Simulation summary

At the r2SCAN+rVV10 level, a lone Hf ad-atom on Rh(100) (remark: the program warned about an electronic state) shows a nearest Rh neighbor distance at the minimum-energy binding site of 2.50 Å, an adatom height at the lowest-energy site, relative to the outermost atom of the clean surface of 1.67 Å, a Bader charge at the lowest-energy site of 1.40 e and an adatom local spin magnetic moment, magnitude, by Hirshfeld analysis at the energetically most favorable site of 0.00 Bohr magnetons.